When Co3PdSi4 (R3, no. 146) is calculated with SevenNet-l3i5 (machine-learned potential), the incompressibility is 216 GPa.
We ran DFT-r2SCAN on TlGaPAs (Pmm2, no. 25) and found that its formation energy from the elements is -0.16 eV per atom.
We ran PBE+D3(BJ) on ordered W0.75Mo0.25Se2 (Pmm2, no. 25) ((010) plane strained biaxially by +2%, remaining dimensions unchanged) and found that its calculated min. direct gap is 1.168 eV.
We ran DFT (LDA) on an atomically thin sheet of Ga3SbSe6 and found that its calculated electronic band gap is 0.00 eV.
We ran PBE0 on Hg6SSe5 (Cm, no. 8) and found that its calculated min. direct gap is 0.415 eV.
When Sc2InN3 (Immm, no. 71) (ε_biax = -1.2% in the (001) plane) is calculated with DFT-HSE06, the calculated min. direct gap is 2.800 eV.
We ran DFT-r2SCAN on Cd3Pb5O8 (Imm2) and found that its calculated min. direct gap is 1.761 eV.
We ran DFT-PBEsol on Co2Ni2GeSi3 (Pm) (-1.5% biaxial strain in the (100) plane) and found that its volume is 11.7 A^3/atom.